DFT results

[r2SCAN with HSE06 band edges] ClH2O6RbSe2Zn (space group P2/c, no. 13), S-on-Cl substitution (S_Cl): number of unpaired electrons in the +1 charge state = 2, number of unpaired electrons in the 0 charge state = 1, number of unpaired electrons in the -1 charge state = 0.00
[DFT (r2SCAN)] Mn-Au compound MnAu2 (space group I4/mmm, no. 139), (101) surface, Mn termination above Au and, on the other side, Au termination above Au: mean surface energy γ = 1.35 J/m2, mean direction-averaged surface stress (tensile positive) = 1.0 N/m
[DFT (r2SCAN)] BaMg2Ti2O7 (space group Imm2), (110) surface, ending in half a plane of O over Ba, from the bulk band edges: IP = 4.06 eV
[PBE0] monoclinic zirconia, Ti–N complex (Ti_Zr–N_O) (remark: N_O–Ti_Zr(+7) may not be converged; N_O–Ti_Zr(+5) may not be converged): (+5/+7) defect level above the top of the valence band = 0.70 eV
[hybrid DFT (HSE06)] Ag2GaAlTe4 (silver gallium aluminum telluride) (space group I-4, no. 82), N-on-Te substitution (N_Te): (-1/0) defect level above the top of the valence band = 0.05 eV, (-1/0) defect level below the bottom of the conduction band = 1.59 eV
[DFT (r2SCAN)] Ti0.5Mn0.5B (space group Pnma, no. 62), random alloy: E_f = -0.64 eV per atom
[DFT (r2SCAN)] Sc-Sn compound Sc5Sn3 (space group P63/mcm, no. 193), (10-10) surface, Sn termination above Sc: surface formation energy = 1.30 J/m2
[r2SCAN with HSE06 band edges] MgZn3S4 (magnesium zinc sulfide) (space group P-43m, no. 215), antisite Zn on the S sublattice (Zn_S), at the defect's most favorable μ limit: defect formation energy at mid-gap = 2.75 eV
[DFT (r2SCAN)] Ruddlesden-Popper Cu2F7K3 (101) surface, half a plane of K termination above F, K and F: work function Φ = 3.95 eV
[DFT (r2SCAN)] NiSi (space group Pnma), Al migration by the vacancy mechanism, orthorhombic, on Ni's site, paired with a vacancy of Ni: migration barrier height along [0 1 0] = 2.52 eV, max. ETS over solute jumps = 1.38 eV, migration barrier ΔEm in all three dimensions (upper limit) = 2.72 eV
[hybrid DFT (HSE06)] antifluorite potassium hexabromoplatinate(IV), (331) surface, 2 Br (out of KBr3) termination above KBr (out of KBr3) and Pt, from the bulk band edges: IP = 7.26 eV
[r2SCAN+rVV10 with HSE06 band edges] Se5Si2Sr2 (space group P21/c, no. 14), missing Se atom (v_Se), site multiplicity 4, Wyckoff letter e, coordinates 0.09 0.08 0.94 (remark: further charges may be stable): (0/+2) defect level above the top of the valence band = 0.67 eV, (0/+2) defect level below the bottom of the conduction band = 2.18 eV, (-1/0) defect level above the top of the valence band = 2.32 eV, (-1/0) defect level below the bottom of the conduction band = 0.53 eV, (-2/-1) defect level above the top of the valence band = 2.38 eV, (-2/-1) defect level below the bottom of the conduction band = 0.47 eV
[DFT (r2SCAN)] Sr3Ni4Ge4 (space group Immm), (100) surface, ending in Sr3Ni4Ge4 over Sr3Ni4Ge4: outward displacement of the outermost Ni atoms relative to the slab centre = -0.27 Å
[r2SCAN+U] Y0.25Ca0.75VO3 (space group Pnma, no. 62), random alloy: average magnitude of the local V spin moment (atomic spheres) = 0.94 μB
[r2SCAN with HSE06 band edges] CdZnS2 (space group Pna21), S on Zn's site: emission FWHM at 300 K for hole capture in charge state -1 = 0.53 eV
[r2SCAN+rVV10 with HSE06 band edges] Ag2In2S3Se (space group C2, no. 5), missing S atom (v_S), 2b site (0, 0.25, 0.5), under growth conditions most favorable to the defect (remark: further charges may be stable): defect formation energy at mid-gap = 1.37 eV